DFT results

HSE06 ΔSCF on r²SCAN geometries gives indium gallium oxide (amorphous, 2 In per 1 Ga) (melt-quench model no. 7, without defects) (remark: such values missed their lab check; a learned potential made the glass) a change in the mean binding-energy difference O 1s less In 3d (relative to crystalline In2O3) of -0.02 eV and a change in the mean binding-energy difference O 1s less Ga 2p (relative to crystalline β-Ga2O3) of -0.49 eV.
HSE06 ΔSCF on r²SCAN geometries gives an amorphous oxide with a metal composition of In:Ga:Zn = 1:3:6 (melt-quench model no. 8, without defects) (remark: such values missed their lab check; a learned potential made the glass) a change in the mean binding-energy difference O 1s less In 3d (relative to crystalline In2O3) of 0.20 eV, a change in the mean binding-energy difference O 1s less Ga 2p (relative to crystalline β-Ga2O3) of -0.26 eV and a change in the mean binding-energy difference O 1s less Zn 2p (relative to crystalline ZnO) of -0.28 eV.
HSE06 ΔSCF on r²SCAN geometries gives indium gallium oxide (amorphous, 1 In per 5 Ga) (melt-quench model no. 8, without defects) (remark: such values missed their lab check; a learned potential made the glass) a change in the mean binding-energy difference O 1s less In 3d (relative to crystalline In2O3) of 0.27 eV and a change in the mean binding-energy difference O 1s less Ga 2p (relative to crystalline β-Ga2O3) of -0.17 eV.
r²SCAN ΔSCF predicts that an amorphous oxide with a metal composition of In:Ga:Zn = 2:1:2 (melt-quench model no. 6, without defects) (remark: such values missed their lab check; a learned potential made the glass) has a change in the mean binding-energy difference O 1s less In 3d (relative to crystalline In2O3) of 0.08 eV, a change in the mean binding-energy difference O 1s less Ga 2p (relative to crystalline β-Ga2O3) of -0.33 eV and a change in the mean binding-energy difference O 1s less Zn 2p (relative to crystalline ZnO) of -0.32 eV.